Simulation summary

beta-cristobalite SiO2 (Fd-3m) was studied in r²SCAN (remark: doubtful), where its hole conductivity effective mass (directional harmonic mean) equals 1.542 m_e.
monoclinic BaCa3La2Nb2O12 (Pm) was studied in r²SCAN, where its hole conductivity effective mass (directional harmonic mean) equals 4.954 m_e.
Within rev-vdW-DF2, monoclinic Pt2Sn2MoWS12 (C2) (remark: doubtful) is found to have a hole conductivity effective mass (directional harmonic mean) of 0.610 m_e.
cubic MgCd3Se4 (P-43m) was studied in LDA, where its hole conductivity effective mass (directional harmonic mean) equals 0.205 m_e and its formation energy referenced to the F-43m phases of CdSe and MgSe equals 4.088 meV/atom.
K2Au4AsPSe8 (P222) was studied in TASK, where its hole conductivity effective mass (directional harmonic mean) equals 0.707 m_e.
rhombohedral BaSrTi2O6 (R3m) was studied in GGA-PBEsol (remark: doubtful), where its hole conductivity effective mass (directional harmonic mean) equals 1.355 m_e.
Al5P3Sb2 (Imm2) was studied in OFR2, where its hole conductivity effective mass (directional harmonic mean) equals 0.344 m_e.
RbAuSeS2 (C2/c) was studied in r2SCAN+D4 (remark: doubtful), where its hole conductivity effective mass (directional harmonic mean) equals 1.243 m_e.
Within r2SCAN+SOC, tetragonal CsNa2TaS4 (I-42m) (remark: doubtful) is found to have a hole conductivity effective mass (directional harmonic mean) of 1.862 m_e.
Within GGA-PBEsol, rhombohedral Cs4HgP2 (R-3m) is found to have a hole conductivity effective mass (directional harmonic mean) of 1.055 m_e, a Voigt–Reuss–Hill shear modulus of 6.46 GPa, a Hill-averaged Young's modulus of 16.85 GPa, an elastic stiffness constant C11 of 24.21 GPa and an elastic stiffness constant C12 of 10.07 GPa.
Within r2SCAN+D3(BJ), monoclinic HfV2O6 (C2/m) is found to have a hole conductivity effective mass (directional harmonic mean) of 3.081 m_e and a maximum local spin moment of 0.787 Bohr magnetons.
Within r²SCAN, tetragonal Na3SbO4 (P4_122) (remark: doubtful) is found to have a hole conductivity effective mass (directional harmonic mean) of 7.056 m_e.
Ca3Sn2PbHg3O6Cl6 (Cm) was studied in GGA-PBEsol (remark: doubtful), where its hole conductivity effective mass (directional harmonic mean) equals 1.069 m_e.
Mg2Cd2S3Se (Cm) was studied in GGA-PBEsol (remark: doubtful), where its hole conductivity effective mass (directional harmonic mean) equals 0.524 m_e.
Within optB86b-vdW, ScIn2Al2N5 (Cm) (remark: doubtful) is found to have a hole conductivity effective mass (directional harmonic mean) of 1.463 m_e.
Within HSE06, monoclinic Be2Si2AsP3 (Pm) is found to have a hole conductivity effective mass (directional harmonic mean) of 0.405 m_e and a formation energy referenced to the Pmn21 phases of BeSiP2 and BeSiAs2 of 6.731 meV/atom.
Within r²SCAN, Cs2PtI2Br2 (Pmm2) (remark: doubtful) is found to have a hole conductivity effective mass (directional harmonic mean) of 3.398 m_e.
Within r²SCAN, Hf2RuPdBi2 (I-42d) is found to have a hole conductivity effective mass (directional harmonic mean) of 0.280 m_e.
trigonal Cs2LiIrBr6 (P-3m1) was studied in HISS (remark: doubtful), where its hole conductivity effective mass (directional harmonic mean) equals 2.277 m_e.
Within GGA-PBEsol, triclinic TlHgInBr5Cl (P1) (remark: doubtful: this method may have relaxed the cell to another structure than the given one) is found to have a hole conductivity effective mass (directional harmonic mean) of 0.797 m_e, a Voigt–Reuss–Hill shear modulus of 4.88 GPa and a Hill-averaged Young's modulus of 13.34 GPa.
cubic BaY2O4 (Fd-3m) was studied in AM05, where its hole conductivity effective mass (directional harmonic mean) equals 1.395 m_e.
Within rVV10, ScSbSe3 (P21/m) is found to have a hole conductivity effective mass (directional harmonic mean) of 0.542 m_e, a Voigt–Reuss–Hill shear modulus of 15.57 GPa, a Hill-averaged Young's modulus of 40.62 GPa and a polycrystalline Poisson's ratio ν (Hill average) of 0.305.
Within TPSS, a sheet of In2S3 (Cm) (3 layers) is found to have a hole conductivity effective mass (directional harmonic mean) of 0.810 m_e.
Within OFR2, monoclinic Ta3NbN4O4 (C2) is found to have a hole conductivity effective mass (directional harmonic mean) of 0.529 m_e and a formation energy referenced to the I41md phases of TaNO and NbNO of 0.153 meV/atom.